Q: What does MACE-MPA-0 (machine-learned potential) give for Ga6O (R-3m)?
A: The shear modulus (Hill average) is 21.11 GPa, the Young's modulus (Hill average) is 54.06 GPa, the elastic constant C11 is 82.51 GPa, the elastic constant C12 is 32.64 GPa, the elastic constant C13 is 22.08 GPa and the elastic constant C33 is 58.93 GPa.

Q: What does MACE-MPA-0 (machine-learned potential) give for UCo2Ge2 (P4/mmm)?
A: The shear modulus (Hill average) is 58.35 GPa, the Young's modulus (Hill average) is 154.0 GPa and the Poisson's ratio (Hill average) is 0.320.

Task: estimate the PET-OMat-S+D3(BJ) (machine-learned potential) result for ordered BiSbS$_{0.5}$Te$_{2.5}$ (#160).
Answer: shear modulus (Hill average) 16.50 GPa, Young's modulus (Hill average) 42.60 GPa, elastic constant C11 63.40 GPa, elastic constant C12 21.37 GPa, elastic constant C13 25.46 GPa and elastic constant C33 39.72 GPa

Q: What does MACE-MPA-0 (machine-learned potential) give for palmierite-type K$_{2}$PbMo$_{2}$O$_{8}$?
A: The shear modulus (Hill average) is 7.57 GPa, the Young's modulus (Hill average) is 20.96 GPa, the elastic constant C11 is 49.24 GPa, the elastic constant C12 is 19.79 GPa, the elastic constant C13 is 17.44 GPa and the elastic constant C33 is 66.91 GPa.

Q: What does SevenNet-l3i5 (machine-learned potential) give for Au$_{4}$Mg$_{3}$ (#71)?
A: The shear modulus (Hill average) is 15.59 GPa, the Young's modulus (Hill average) is 44.18 GPa and the Poisson's ratio (Hill average) is 0.417.

Task: estimate the PET-MAD-S 1.6 (machine-learned potential) result for MoAsP (#13).
Answer: shear modulus (Hill average) 92.70 GPa, Young's modulus (Hill average) 226.5 GPa, Poisson's ratio (Hill average) 0.222, longitudinal speed of sound in a polycrystal 6.097 km/s, transverse speed of sound in a polycrystal 3.645 km/s and elastic Debye temperature 476.5 K

Q: What does PET-OMat-S (machine-learned potential) give for Rh$_{8}$Cu (#139)?
A: The shear modulus (Hill average) is 116.4 GPa, the Young's modulus (Hill average) is 298.1 GPa, the elastic constant C11 is 395.5 GPa, the elastic constant C12 is 115.0 GPa, the elastic constant C13 is 166.3 GPa and the elastic constant C33 is 346.1 GPa.

Task: estimate the PBEsol result for Mg2C3 (Pnnm).
Answer: shear modulus (Hill average) 45.19 GPa, Young's modulus (Hill average) 116.9 GPa, Poisson's ratio (Hill average) 0.294, longitudinal speed of sound in a polycrystal 8.287 km/s and transverse speed of sound in a polycrystal 4.479 km/s